First-principles data

rev-vdW-DF2 gives a (101̄0) slab of Zr₃Rh₂PdAl₃ [P6̄2m, no. 189] (18.5 Å thin film) (remark: doubtful: it includes the strain energy of another functional's geometry) a surface energy of 2.24 J m⁻².
r2SCAN+SOC predicts that a (010) slab of TaPd₂ [Immm, no. 71] (3.8 Å thin film) (remark: doubtful: it includes the strain energy of another functional's geometry) has a surface energy of 2.52 J m⁻².
LDA predicts that the (110) surface of Ca2Mg3Y [P4/mmm] (10.8 Å film) (remark: doubtful: it includes the strain energy of another functional's geometry) has a surface energy of 0.76 J m⁻².
r²SCAN predicts that a (100) slab of ThCr2Si2-type RbCo₂Se₂ [I4/mmm, no. 139] (7.6 Å thin film) has a surface energy of 0.44 J m⁻².
PBEsol predicts that a (110) slab of Ti₇Mn₂ [C2/m, no. 12] (11.5 Å thin film) has a surface energy of 2.32 J m⁻².
SOGGA gives a (112̄0) slab of Ir₂PdNi [R3̄m, no. 166] (8.1 Å thin film) (remark: doubtful: it includes the strain energy of another functional's geometry) a surface energy of 2.94 J m⁻².
MACE-MPA-0 (machine-learned potential) predicts that the (100) surface of USi2 [I41/amd] (7.7 Å film) has a surface energy of 1.56 J m⁻².
WC gives a (100) slab of LiAg₃Cl₄ [I4̄2m, no. 121] (11.6 Å thin film) (remark: doubtful: it includes the strain energy of another functional's geometry) a surface energy of 0.31 J m⁻².
PBEsol predicts that the (001) surface of CsAlSe2 [C2/c] (16.6 Å film) has a surface energy of 0.47 J m⁻².
HSE06 predicts that a (101̄0) slab of TaCo [P6₃/mmc, no. 194] (12.9 Å thin film) (remark: doubtful: it includes the strain energy of another functional's geometry) has a surface energy of 3.04 J m⁻².
CHGNet 0.3.0 (machine-learned potential) gives a (100) slab of vanadium phosphide [I4₁md, no. 109] (14.1 Å thin film) a surface energy of 1.59 J m⁻².
LDA gives a (100) slab of IrIn [C2/m, no. 12] (17.4 Å thin film) (remark: doubtful: it includes the strain energy of another functional's geometry) a surface energy of 2.33 J m⁻².
HSE12 predicts that a (110) slab of MnFeAl [I4mm, no. 107] (9.4 Å thin film) (remark: doubtful: it includes the strain energy of another functional's geometry) has a surface energy of 1.81 J m⁻².
r²SCAN predicts that a (110) slab of Hf₄MoPd [P4/mmm, no. 123] (9.4 Å thin film) has a surface energy of 1.87 J m⁻².
PET-OMat-S+D3(BJ) (machine-learned potential) gives a (100) slab of copper indium telluride [Pmn2₁, no. 31] (4.4 Å thin film) a surface energy of 0.43 J m⁻².
r²SCAN predicts that a (100) slab of Rh₃Ga [Pmmn, no. 59] (8.7 Å thin film) has a surface energy of 1.75 J m⁻².